Q: What does DFT (r2SCAN) give for Nb4VGe [No. 38] (remark: doubtful: the cell and its end members may not have kept one structure)?
A: The formation energy referenced to the Cmmm phases of V5Ge and Nb5Ge is 32.69 meV per atom.